Compound  Symmetry  System  Functional  Atomic volume [Å3/atom]
ScAl3O6  P-3m1  -1% biaxial strain in the (0001) plane  PET-MAD-S 1.6 (machine-learned potential)  10
Sr2AlNbO6  P4/mmm, No. 123  -0.8% biaxial strain in the (001) plane  DFT (LDA)  12